| Crystal | Symmetry | Functional | Volume [Å3/atom] |
|---|---|---|---|
| tetragonal ZrRu2Ge2 | I4/mmm, no. 139 | PBEsol | 16.4 |
| tetragonal MgAg2TiSe4 | I-4, no. 82 | r2SCAN | 26.1 |
| tetragonal Rb2CoF4 | I4/mmm, no. 139 | r2SCAN | 16.6 |
| monoclinic SnGe2Se6 | C2/c, no. 15 | PET-MAD-S 1.6+D3(BJ) (machine-learned potential) | 27.9 |